{"compound": "LiTiRhSi", "space_group": "No. 216", "method": "GGA-PBEsol", "lowest optical phonon at the zone centre (negative if imaginary) [cm⁻¹]": 247.6, "mean electronic relative permittivity": 19.36, "mean lattice thermal conductivity at 300 K [W/(m K)]": 21.62, "mean lattice thermal conductivity at 300 K with a single isotope of each element [W/(m K)]": 22.17, "long-wavelength refractive index (mean over directions)": 4.400, "birefringence (extraordinary less ordinary index)": 0.000}
{"compound": "Ca3SeC3", "space_group": "No. 187", "system": "ε_[0001] = -0.75%, uniaxial", "method": "r²SCAN", "lowest optical phonon at the zone centre (negative if imaginary) [cm⁻¹]": 88.63}
{"compound": "Ag2Zn", "space_group": "No. 139", "method": "HSE06", "lowest optical phonon at the zone centre (negative if imaginary) [cm⁻¹]": 92.21}
{"compound": "MnRuZn4", "space_group": "No. 123", "method": "HSEsol", "remark": "doubtful: it relaxed to a cell whose proportions differ from the given one's by over 8%", "lowest optical phonon at the zone centre (negative if imaginary) [cm⁻¹]": 99.98}
{"compound": "lanthanum hafnate", "space_group": "No. 227", "system": "in the unit cell of Lu2Hf2O7", "method": "r2SCAN+D3(BJ)", "lowest optical phonon at the zone centre (negative if imaginary) [cm⁻¹]": 70.43, "mean electronic relative permittivity": 4.418, "long-wavelength refractive index (mean over directions)": 2.102, "birefringence (extraordinary less ordinary index)": 0.000}
{"compound": "FrLuTe2", "space_group": "No. 194", "method": "HSE06", "lowest optical phonon at the zone centre (negative if imaginary) [cm⁻¹]": 22.71}
{"compound": "Ba2AuCu", "space_group": "R3m", "system": "-2.4% uniaxial strain along [1-100]", "method": "PET-OMAD-S (machine-learned potential)", "lowest optical phonon at the zone centre (negative if imaginary) [cm⁻¹]": 47.21}
{"compound": "KNaSr2Br6", "space_group": "No. 146", "method": "HSE06", "lowest optical phonon at the zone centre (negative if imaginary) [cm⁻¹]": 44.70}
{"compound": "ZrAuAl5", "space_group": "P4/mmm", "method": "HISS", "lowest optical phonon at the zone centre (negative if imaginary) [cm⁻¹]": 98.04}
{"compound": "ordered In0.5Ga0.5N", "space_group": "No. 160", "method": "r²SCAN", "lowest optical phonon at the zone centre (negative if imaginary) [cm⁻¹]": 64.07}
{"compound": "SrYB2O6", "space_group": "No. 148", "method": "r²SCAN", "lowest optical phonon at the zone centre (negative if imaginary) [cm⁻¹]": 104.3}
{"compound": "Bi2Sb2SSeTe4", "space_group": "No. 8", "system": "under uniaxial strain of +2% in the [001] direction, other dimensions fixed", "method": "r2SCAN+D3(BJ)", "lowest optical phonon at the zone centre (negative if imaginary) [cm⁻¹]": 34.95}
{"compound": "Tl3OI", "space_group": "No. 221", "method": "N12", "remark": "doubtful", "lowest optical phonon at the zone centre (negative if imaginary) [cm⁻¹]": -284.8}
{"compound": "NaPbIrH6", "space_group": "No. 156", "method": "GGA-PBEsol", "lowest optical phonon at the zone centre (negative if imaginary) [cm⁻¹]": 63.10, "mean electronic relative permittivity": 6.536, "long-wavelength refractive index (mean over directions)": 2.557, "birefringence (extraordinary less ordinary index)": -0.295}
{"compound": "La2Ag2SiAl", "space_group": "No. 156", "method": "PET-OMat-S (machine-learned potential)", "lowest optical phonon at the zone centre (negative if imaginary) [cm⁻¹]": 46.44}
{"compound": "MgHgGe2As4", "space_group": "No. 82", "method": "GGA-PBEsol", "lowest optical phonon at the zone centre (negative if imaginary) [cm⁻¹]": 36.41}
{"compound": "MnZrF6", "space_group": "R-3", "system": "on the lattice of MnVF6", "method": "PET-OMat-S (machine-learned potential)", "lowest optical phonon at the zone centre (negative if imaginary) [cm⁻¹]": 103.2}
{"compound": "MnIn2", "space_group": "No. 123", "method": "GGA-PBEsol", "lowest optical phonon at the zone centre (negative if imaginary) [cm⁻¹]": 84.96}
{"compound": "Ru2AlSi", "space_group": "No. 225", "method": "LDA", "lowest optical phonon at the zone centre (negative if imaginary) [cm⁻¹]": 197.4}
{"compound": "ordered Ba0.5Sr0.5F", "space_group": "No. 166", "method": "GGA-PBEsol", "lowest optical phonon at the zone centre (negative if imaginary) [cm⁻¹]": 72.15}
{"compound": "silicon tetrafluoride", "space_group": "No. 217", "system": "at a pressure of 8 GPa", "method": "rVV10", "lowest optical phonon at the zone centre (negative if imaginary) [cm⁻¹]": 220.9}
{"compound": "Y3HfAl8", "space_group": "No. 156", "method": "GGA-PBEsol", "lowest optical phonon at the zone centre (negative if imaginary) [cm⁻¹]": 96.35, "resistivity from phonons at 300 K (in the basal plane) [μΩ cm]": 28.50, "resistivity from phonons at 300 K (along c) [μΩ cm]": 43.80, "electron-phonon coupling constant λ": 0.269, "electrons' mean free path at 300 K [nm]": 7.160}
{"compound": "SiGe9", "space_group": "R3m", "method": "r²SCAN", "lowest optical phonon at the zone centre (negative if imaginary) [cm⁻¹]": 49.62}
{"compound": "SrZn2P2", "space_group": "No. 139", "method": "GGA-PBEsol", "lowest optical phonon at the zone centre (negative if imaginary) [cm⁻¹]": 73.82}
{"compound": "titanium triselenide", "space_group": "No. 11", "method": "r2SCAN+D3(BJ)", "lowest optical phonon at the zone centre (negative if imaginary) [cm⁻¹]": 43.74}
{"compound": "β-mercury sulfide", "space_group": "No. 216", "system": "(001) biaxial strain, ε = +1%", "method": "Stillinger-Weber (force field)", "lowest optical phonon at the zone centre (negative if imaginary) [cm⁻¹]": 345.8}
{"compound": "orthorhombic antimony selenide", "system": "(010) biaxial strain, ε = -3%", "method": "SevenNet-0+D3(BJ) (machine-learned potential)", "lowest optical phonon at the zone centre (negative if imaginary) [cm⁻¹]": 21.02}
{"compound": "Ge8SSe6Te", "space_group": "Cmmm", "method": "GGA-PBEsol", "lowest optical phonon at the zone centre (negative if imaginary) [cm⁻¹]": -84.87}
{"compound": "Ti3Ir2Pt", "space_group": "No. 123", "system": "(001) biaxial strain, ε = -2.4%", "method": "PET-OMAD-S (machine-learned potential)", "lowest optical phonon at the zone centre (negative if imaginary) [cm⁻¹]": 63.56}
{"compound": "SrZrV2O8", "space_group": "No. 164", "method": "GGA-PBEsol", "lowest optical phonon at the zone centre (negative if imaginary) [cm⁻¹]": -59.45, "mean electronic relative permittivity": 4.084, "long-wavelength refractive index (mean over directions)": 2.021, "birefringence (extraordinary less ordinary index)": -0.106}
{"compound": "MoIr2Zn", "space_group": "No. 123", "method": "PET-OMat-S (machine-learned potential)", "lowest optical phonon at the zone centre (negative if imaginary) [cm⁻¹]": 102.6}
{"compound": "La2Pb2S3OCl2", "space_group": "No. 6", "method": "r²SCAN", "lowest optical phonon at the zone centre (negative if imaginary) [cm⁻¹]": 28.41, "mean electronic relative permittivity": 4.583, "long-wavelength refractive index (mean over directions)": 2.141}